Compound & Space group & System & Functional & ΔH$_f$ [eV atom⁻¹] & lab value \\
\hline
tetragonal CoPt$_4$Be$_3$ & P4/mmm, No. 123 & - & r2SCAN meta-GGA & -0.63 & - \\
MnFeSnSe3 & P21/m & - & r2SCAN+rVV10 & -0.53 & - \\
trigonal Cu$_2$VO$_5$ & P-3m1, No. 164 & - & r2SCAN meta-GGA & -1.17 & - \\
monoclinic Co$_2$NiCu$_3$As$_3$ & C2/m, No. 12 & - & r2SCAN+rVV10 & -0.13 & - \\
BaS2 & C2/c & - & HSEsol & -1.63 & - \\
BiSe2 & P21/m & no spin & r2SCAN+rVV10 & -0.25 & - \\
rhombohedral RhSiSb & R-3m, No. 166 & - & r2SCAN+rVV10 & -0.41 & - \\
tetragonal Ba$_4$ZnScOsMoO$_{12}$ & P4/mmm, No. 123 & - & r2SCAN+U+rVV10 & -2.74 & - \\
orthorhombic Be$_3$B$_2$C & Pnma, No. 62 & - & r2SCAN meta-GGA & -0.06 & - \\
orthorhombic Th$_5$AuSiAs$_3$ & Imm2, No. 44 & - & r2SCAN+rVV10 & -1.23 & - \\
As4Te6 & I-4 & - & r2SCAN+D4 & 0.09 & As2Te3 (C2/m): formation enthalpy -9 kcal/mol (298 K) \\
rhombohedral CuPtMo$_2$S$_6$ & R-3m, No. 166 & - & r2SCAN+rVV10 & -0.52 & - \\
monoclinic BiCu$_4$O$_4$ & C2/m, No. 12 & - & r2SCAN+rVV10 & -0.73 & - \\
monoclinic Cu$_2$RuO$_5$ & P2/m, No. 10 & - & r2SCAN meta-GGA & -0.82 & - \\
rhombohedral La$_2$PtBiSb & R3m, No. 160 & - & r2SCAN+D4 & -1.30 & - \\
monoclinic Sr$_3$Cu$_2$Se$_4$ & C2/m, No. 12 & no spin & r2SCAN meta-GGA & -1.58 & - \\
hexagonal VN & P6$_3$/mmc, No. 194 & - & r2SCAN meta-GGA & -1.21 & VN (Fm-3m): formation enthalpy -217.5 kJ/mol (298 K) \\
orthorhombic ScS$_2$ & Pnma, No. 62 & - & r2SCAN meta-GGA & -1.67 & - \\
triclinic Ni$_2$InAlO$_5$ & P-1, No. 2 & - & r2SCAN+U & -1.99 & - \\
triclinic Ru$_3$As$_2$ & P-1, No. 2 & - & r2SCAN+rVV10 & -0.18 & - \\
orthorhombic W$_2$SiO$_6$ & Pnma, No. 62 & - & r2SCAN meta-GGA & -2.28 & - \\
hexagonal Cr$_2$GaC & P6$_3$/mmc, No. 194 & - & r2SCAN meta-GGA & -0.10 & - \\
orthorhombic SnNbF$_6$ & Immm, No. 71 & - & r2SCAN+rVV10 & -2.98 & - \\
rhombohedral Ag$_2$IrWO$_6$ & R3, No. 146 & - & r2SCAN meta-GGA & -1.14 & - \\
tetragonal Sr$_3$Y$_2$Si$_3$ & P4/mbm, No. 127 & - & r2SCAN meta-GGA & -0.56 & - \\
orthorhombic Pt$_3$Si & Cmcm, No. 63 & - & r2SCAN meta-GGA & -0.60 & Pt3Si (phase not stated): formation enthalpy -211 kJ/mol (298 K) \\
Zn$_2$SiO$_4$-III & - & - & r2SCAN meta-GGA & -2.25 & Zn2SiO4 (R-3): formation enthalpy -1636.7 kJ/mol (298 K) \\
hexagonal CaAlSi$_4$N$_7$ & P6$_3$mc, No. 186 & - & r2SCAN meta-GGA & -1.35 & - \\
La2ZnZrO6 & P21/c & - & r2SCAN+rVV10 & -3.37 & - \\
hexagonal Hf$_2$CuSi$_3$ & P6$_3$/mmc, No. 194 & - & r2SCAN meta-GGA & -0.39 & - \\
orthorhombic RuWO$_4$ & P2$_1$2$_1$2, No. 18 & - & r2SCAN+rVV10 & -1.87 & - \\
NiZrN2 & P4/mmm & - & r2SCAN meta-GGA & -0.93 & - \\